Computed values

With GGA-PBE, we obtain for pyrochlore lanthanum hafnate a calculated band-gap energy of 4.3 eV. Experiment gives La2Hf2O7 (Fd-3m) a band gap of 5.6 eV (film, photoconductivity).
With GGA-PBE, we obtain for SnPt2Se6 (P-3m1) a density of states N(E) averaged over approximately E_F ± 0.4 eV of 0.140 states/eV per atom.
With GGA-PBEsol, we obtain for Mg2SnSiN4 (Pc) an electron effective mass m* of 0.24 m₀.
With PBE+D3(BJ), we obtain for a sheet of As2Si3O9 (P63/m) (2 layers) an ionization energy of 6.6 eV.
Calculations on neutral antisite cobalt on the terbium sublattice in Co4LaTb (F-43m) (24-atom simulation cell) with GGA-PBEsol yield an average displacement of first-nearest-neighbor atoms away from the defect site of -0.072 Å and a maximum host-atom displacement of 0.098 Å.
Calculations on the CsCl-type cobalt aluminide (110) surface (9.9-Å-thick slab) with WC yield a calculated band-gap energy of 0.0 eV. Experiment gives bulk CoAl (Pm-3m) a band gap of 0 eV (metallic, no gap).
With DFT-LDA, we obtain for an atomically thin sheet of indium monosulfide (InS) (P63/mmc) (2 ML) a calculated band-gap energy of 1.2 eV. In the lab, bulk InS (orthorhombic, Pnnm) shows a band gap of 1.9 eV.
Calculations on the cubic strontium fluoride (111) surface (Fm-3m) (16.6-Å-thick slab) with GGA-PBEsol yield a mean NN distance of 2.486 Å, a film thickness measured between the outermost atomic centers of 14.95 Å and a minimum distance between any two atoms of 2.476 Å.